DFT results

| crystal | symmetry | method | result |
|---|---|---|---|
| LaNi2AsP | P4/nmm | r2SCAN | n(La 5d) per atom summed over filled states 2.3; n(La 4f) per atom summed over filled states 0.2; La 4f-band center vs. EF (occupied states) -2.09 eV; n(Ni 3d) per atom summed over filled states 8.9; Ni 3d-band center vs. EF (occupied states) -2.13 eV; n(As 4s) per atom summed over filled states 1.6 |
| C13H16N2O2 | Cc | r2SCAN+rVV10 | n(N 2p) per atom summed over filled states 3.5; occupied N 2p band center relative to the valence band maximum -4.93 eV |
| Ni4 Pt1 Ta1 | F-43m | r2SCAN | n(Ta 5d) per atom summed over filled states 4.0; Ta 5d-band center vs. EF (occupied states) -3.23 eV; n(Ni 3d) per atom summed over filled states 8.8; Ni 3d-band center vs. EF (occupied states) -2.17 eV; n(Pt 5d) per atom summed over filled states 9.0; Pt 5d-band center vs. EF (occupied states) -3.77 eV |
| As1 Ni1 Sb1 | Pmn21 | r2SCAN | n(As 4s) per atom summed over filled states 1.8; As 4s-band center vs. EF (occupied states) -11.14 eV; n(As 4p) per atom summed over filled states 3.5; As 4p-band center vs. EF (occupied states) -3.53 eV |